First-principles data

Task: estimate the harmonic transition-state theory on optB88-vdW//rev-vdW-DF2 result for CH3C(CH3)NCCHN* dissociation to CH3C(CH2)NCCHN* + H* on the CoAl(110) surface exposing both Al and Co (remark: the same calculation in rev-vdW-DF2 missed its lab check on barriers).
Answer: log10 of the forward rate constant in s⁻¹ at 200 °C 4.3, log10 of the forward rate constant in s⁻¹ at 300 °C 5.8, log10 of the forward rate constant in s⁻¹ at 400 °C 6.8 and log10 of the backward rate constant in site⁻¹ s⁻¹ at 300 °C and unit coverages 5.4

Q: What does B3LYP-D4/C-PCM with 12 explicit outer waters give for [MoO3(C6H5O)]⁻(aq) (tetrahedral, singlet, ligand bound by 1 phenolic O; ligand, in any protonation state: phenolate)?
A: The mean bond length from Mo to the ligand's phenolic O is 1.895 Å, the mean distance from molybdenum to its oxo oxygen atoms is 1.740 Å, the number of hydrogen bonds donated to outer-sphere water molecules is 0.00 and the hydrogen-bond number N_HB (donor: outer waters, acceptor: solute) is 5.

Q: What does rev-vdW-DF2//r²SCAN+rVV10 give for SiCl4 adsorbed on diamond(100)-(2×1), with one H on each dimer atom (coverage 0.99 per nm², intact) (remark: not checked against measurements)?
A: The adsorbate binding energy E_b (more negative = stronger binding) is -0.30 eV.

Q: What does scalar-relativistic LDA give for an isolated pair of neutral Cr and Pb atoms (lowest electronic state found, spin-unrestricted) (remark: unlike r2SCAN's)?
A: The number of unpaired electrons (n_α − n_β) at r = 1.2 Å is 0.00, the number of unpaired electrons (n_α − n_β) at r = 1.3 Å is 2, the number of unpaired electrons (n_α − n_β) at r = 1.4 Å is 2 and the number of unpaired electrons (n_α − n_β) at r = 1.5 Å is 2.

Task: estimate the DFT-r2SCAN result for an extra La atom in organosilicate glass (SiCOH) with CH2 as a quarter of its bridges (charge 0, mean over cells' lowest sites) (remark: this method missed its lab check; the glass is a bond-switching model).
Answer: separation of the lanthanum atom from its closest neighbor 2.22 Å

Q: What does a collision-limit estimate on r²SCAN-D4//PBE0-D3(BJ) with Lindemann falloff give for the gas-phase reaction MoO2 → MoO + O (remark: not checked against measurements)?
A: The upper-limit log10 k (k in s⁻¹) at 300 °C with 100 Pa of N2 as bath gas is -48.2.

Task: estimate the rev-vdW-DF2 result for atomic Cl adsorbed on Ni/Si-terminated NiSi(111) precovered with 1.9 (Cp) per nm² (lateral cell area: 1.54 nm²).
Answer: q_ads (Bader) -0.76 e, work-function difference between the surface with and without the adsorbate 0.15 eV and highest harmonic wavenumber of the adsorbate 290 cm-1

Q: What does rev-vdW-DF2 give for the reaction Sc(cyclo[C(CH2)CHCHCHCH])* → Sc* + cyclo[C(CH2)CHCHCHCH]* on Al/Sc-terminated Al3Sc(111) precovered with 12.1 N per nm² (lateral cell area: 1.16 nm²) (remark: this method puts whole depositions too far uphill; the surface itself rearranges; the layer rearranges into a lower form than its reference; the layer rearranges into a higher form than its reference, and a lower one may exist; the layer has a lower arrangement that the search missed; may include a further rebuilding of the surface)?
A: The ΔE_rxn (species adsorbed separately) is -0.08 eV.

Q: What does harmonic transition-state theory on RPBE//rev-vdW-DF2 give for the reaction Mo(Cp)* → Mo(cyclo[CCHCHCHCH])* + H* on Si-terminated Mo3Si(110)?
A: The log10 of the forward rate constant in s⁻¹ at 200 °C is -5.8, the log10 of the forward rate constant in s⁻¹ at 300 °C is -2.7, the log10 of the forward rate constant in s⁻¹ at 400 °C is -0.5 and the log10 of the backward rate constant in site⁻¹ s⁻¹ at 300 °C and unit coverages is 4.8.

Task: estimate the r²SCAN+rVV10 result for the reaction Al* + 3 F* + CH3SH(g) → Al vacancy + AlF2(SCH3)(g) + HF(g) at a top Al atom (originally bonded to 5 F) on (01-12) surface of α-AlF3 at its pentacoordinate site (A = 1.92 nm² per surface cell) (remark: this method missed its lab check on which materials etch).
Answer: overall reaction energy per atom removed 6.41 eV

Task: estimate the transition-state theory with Eckart tunneling on CCSD(T)//ωB97X-D3(BJ) (ωB97X-V for some structures) result for the gas-phase silylation NiCl2 + Si2H6 → Ni(SiH3)Cl + SiH3Cl (remark: not checked against measurements; a large T1 diagnostic; its basis overbinds saddles with such heavy atoms, so the barrier is probably too low).
Answer: log10 of the bimolecular rate constant in cm³/(molecule·s) at 100 °C (high-pressure limit) -20.4, log10 of the bimolecular rate constant in cm³/(molecule·s) at 200 °C (high-pressure limit) -18.9, log10 of the bimolecular rate constant in cm³/(molecule·s) at 300 °C (high-pressure limit) -17.9 and log10 of the bimolecular rate constant in cm³/(molecule·s) at 400 °C (high-pressure limit) -17.1

Task: estimate the rev-vdW-DF2 result for the fragmentation of CH3C* into surface-bound CH3 and C on the silicon/titanium-terminated (131) plane of C54 TiSi2 (unit cell with a < b < c) (remark: not checked against measurements; the surface itself rearranges).
Answer: ΔE_rxn (species adsorbed separately) 0.58 eV